DFT results

| Formula | Space group | System | Theory | Result |
|---|---|---|---|---|
| MgZnSi2P4 | I-4 | - | r2SCAN | thermal pressure coefficient along the a axis at 300 K 1.4 MPa/K; thermal pressure coefficient along the b axis at 300 K 1.4 MPa/K; temperature derivative of thermal pressure in the c direction at 300 K 0.97 MPa/K |
| rhombohedral Pt3Te2 | R32, rhombohedral | - | r2SCAN | a-axis resistivity at 300 K 21 uOhm cm; resistivity ρc at T = 300 K 23 uOhm cm |
| monoclinic Y4N2Se2S | C2/m, monoclinic | - | r2SCAN | phonon contribution to the Helmholtz free energy (T = 50 K) 43 meV/atom; phonon contribution to the Helmholtz free energy (T = 100 K) 41 meV/atom; phonon contribution to the Helmholtz free energy (T = 200 K) 25 meV/atom; phonon contribution to the Helmholtz free energy (T = 298 K) 1 meV/atom; phonon contribution to the Helmholtz free energy (T = 600 K) -116 meV/atom; phonon contribution to the Helmholtz free energy (T = 1000 K) -328 meV/atom |
| monoclinic AgTa(PO4)2 | C2/m, monoclinic | P 2p photoelectron line, reference: CoP, in space group 62 | r2SCAN | binding energy relative to the valence band maximum 132.35 eV; BE shift 2.85 eV; core-level shift excluding final-state screening 0.23 eV; BE shift due to core-hole screening 2.62 eV |